Task: estimate the r2SCAN+rVV10 + harmonic transition-state theory on rescaled r2SCAN geometries and vibrations result for I migration by the interstitial mechanism in Ni3Si (Pm-3m) (at rest I takes a site of Si and pushes that atom out, under 1 bar each of HI and H2, as if the solution stayed dilute and no compound formed) (remark: not checked against measurements; the lowest interstitial has a host atom off its site, which may take a high barrier to reach; the whole cell distorts with the interstitial, so it may depend much on the cell's size; the small cell strains the interstitial, raising its energy; the small cell strains the saddle, raising its energy; one saddle of the network is mostly a move of host atoms, with an assumed prefactor; a lower path may have been missed; reaching this path from the most stable site may cost more).
Answer: log10 of the permeability in atoms/(m s) (100 °C) -118.8, log10 of the permeability in atoms/(m s) (400 °C) -58.4 and log10 of the permeability in atoms/(m s) (800 °C) -30.2